At the transition-state theory on RPBE//r²SCAN+rVV10 level, the etch step (*O)3SiF + HF(g) → (*O)2SiF2 + *OH (HF breaking the Si-O back bond; once the site has reacted with 1 HF) on bare α-quartz SiO2(0001), dangling bonds closed as Si–O–Si bridges (1.44 nm² slab model) (remark: r2SCAN+rVV10 missed its lab check on barriers) shows a log10 of the reaction rate per free site in s⁻¹ from the gas phase at 1 Torr and 25 °C of -17.0, a log10 of the reaction rate per free site in s⁻¹ from the gas phase at 1 Torr and 250 °C of -8.7 and a log10 of the reaction rate per free site in s⁻¹ from the gas phase at 1 Torr and 600 °C of -4.2.
According to DD-PBE0 on HSE06 geometries, the F_O–N_O pair in orthorhombic Si2N2O [Cmc2_1, No. 36] (charge +1, spin 1/2, about Cs symmetry, nucleus: Si with 1 O at 1.62 Å and 3 N at 1.71 to 1.74 Å, 4.18 Å from the atom with the most spin, mean of 2 alike) has an integrated spin magnetization in the atom's Voronoi volume of 0.002 electrons.
At the ωB97M-V/SMD//B3LYP-D4 level, the aqueous cleavage of the Ga-O bond of Ga(OH)2(H2O)-OZn(OH)(H2O)2 (a cluster model of an oxide of In, Ga, Zn or Sn, such as IGZO or ITO) by OH⁻ (3 further explicit waters, etchant at 1 mol/L, hydrolysis) (remark: this method missed its lab check; the metal has fewer neighbors than in many solids, so may react far more easily than its film; the metal may hold too few waters; ωB97M-V's barriers on metals are below measured ones; forms with a further bridge, which can be much lower, were left out) shows an in vacuo electronic energy contribution to the free energy of activation at 25 °C of 38.9 kJ mol⁻¹, a continuum solvation contribution to the Gibbs energy of activation at 25 °C of -9.2 kJ mol⁻¹, a ZPE contribution to ΔG‡ at 25 °C of -4.3 kJ mol⁻¹, a thermal enthalpy part of the Gibbs energy barrier at 25 °C of -1.0 kJ mol⁻¹ and a contribution of the entropy of activation to ΔG‡ at 25 °C (−TΔS‡) of 2.7 kJ mol⁻¹.
According to LAK on r²SCAN geometries, an O atom (bonded to 4 In; 3.88 Å from the defect) at an O vacancy with one H 2.1 Å away (charge -1; as H on metal; the missing O was bonded to 3 In; the metals nearest to the vacant site are In at 1.6 Å, In at 1.8 Å, In at 2.1 Å, In at 3.6 Å and In at 3.8 Å) in In2O3 (amorphous) (remark: such values missed their lab check; a learned potential made the glass; it may ionize in a larger cell; metals trap two of the electrons, and in HSE06 such forms are almost never as stable as charge +1) has a nuclear quadrupole coupling constant C_Q of ¹⁷O of -2.27 MHz.
According to DD-PBE0 + transition-state theory with r²SCAN prefactors, interstitial H in amorphous In-Si oxide (In:Si = 5:1) (155-atom sample no. 2) (remark: a learned potential made the glass; the activation energy is too high, to judge by measurements on In-Ga-Zn oxides) has a log₁₀ D_q (cm² s⁻¹), q = +1, at 100 °C of -18.9, a log₁₀ D_q (cm² s⁻¹), q = +1, at 200 °C of -15.2, a log₁₀ D_q (cm² s⁻¹), q = +1, at 300 °C of -12.7 and a log₁₀ D_q (cm² s⁻¹), q = +1, at 400 °C of -11.1.
According to ωB97M-V//ωB97X-D3(BJ), the homogeneous gas-phase protolytic reaction between GeH4 and CH3CH(CH3)OH producing GeH3OCH(CH3)2 and H2 has a quantum tunnelling correction factor at 100 °C from the Eckart model for the highest transition state of 4.5, a quantum tunnelling correction factor at 200 °C from the Eckart model for the highest transition state of 2.3, a quantum tunnelling correction factor at 300 °C from the Eckart model for the highest transition state of 1.7 and a quantum tunnelling correction factor at 400 °C from the Eckart model for the highest transition state of 1.5.
According to DFT-HSE06, a missing Ge atom close to the HfO2/Ge(001) heterointerface (at a depth of 4.7 Å in the Ge from interface 1, between its upper (001) surface and HfO2, site bound to 4 Ge) (remark: one site in one model; not converged with the cell's size; this method missed its lab check) has a -1/-2 trap level above the valence band edge of amorphous HfO2 of 2.00 eV and a trap depth below the conduction band of amorphous HfO2, -1/-2 transition of 3.56 eV.
According to LAK on r²SCAN geometries, an O atom (bonded to 2 In and 2 Ga; 2.80 Å from the defect) at an O vacancy (charge +2; the missing O was bonded to 1 In and 2 Ga; nearest metals In at 1.8 Å, Ga at 2.2 Å, Ga at 2.5 Å, In at 3.2 Å and Ga at 3.5 Å) in In-Ga-Zn oxide (amorphous, 1:4:1 metal atomic ratio) (remark: such values missed their lab check; a learned potential made the glass; includes a lasting rearrangement of the glass) has a nuclear quadrupole coupling constant C_Q of ¹⁷O of 4.53 MHz.